{"compound": "Sc2CdGeO5", "space_group": "P3m1", "system": "on the lattice of Sc2ZnGeO5", "method": "HSE06 hybrid DFT", "calculated electronic band gap [eV]": 2.42}
{"compound": "SrNiPdAlSi", "space_group": "Pma2", "system": "on the lattice of SrNiPdGaSi", "method": "HSE06 hybrid DFT", "calculated electronic band gap [eV]": 0.00}
{"compound": "Zr5Ti3Co2Ag6", "space_group": "I4mm", "method": "PBEsol+DMFT", "calculated electronic band gap [eV]": 0.00}
{"compound": "C5H7N11O6", "space_group": "P-1", "system": "at 1 GPa", "method": "DD-PBE0", "calculated electronic band gap [eV]": 4.46}
{"compound": "Ti3VN4", "space_group": "Cmmm", "system": "-2.25% biaxial strain in the (001) plane", "method": "rMS-RPBEl", "calculated electronic band gap [eV]": 0.00}
{"compound": "TlHgCsCl6", "space_group": "P312, trigonal", "method": "GGA-PBEsol", "calculated electronic band gap [eV]": 2.12}
{"compound": "Cu6AgNi", "space_group": "P2/m, monoclinic", "method": "HSE06 hybrid DFT", "calculated electronic band gap [eV]": 0.00}
{"compound": "CuRb2BrCl2I", "space_group": "Amm2, orthorhombic", "method": "revTPSS", "remark": "not the ground state; doubtful: the run may have ended in a false, metastable or unconverged electronic or spin state", "calculated electronic band gap [eV]": 0.00}
{"compound": "TaMg2N3", "space_group": "C2/c, monoclinic", "system": "+1.5% [010] uniaxial strain", "method": "GGA-PBEsol", "calculated electronic band gap [eV]": 1.53}
{"compound": "AlV2", "space_group": "I4/mcm, tetragonal", "method": "HSE06 hybrid DFT", "calculated electronic band gap [eV]": 0.00}
{"compound": "AlIn3As3P", "space_group": "P3m1, trigonal", "method": "r2SCAN meta-GGA", "calculated electronic band gap [eV]": 0.74}
{"compound": "AlAu4Ag4", "space_group": "Cm, monoclinic", "method": "GGA-PBEsol", "calculated electronic band gap [eV]": 0.00}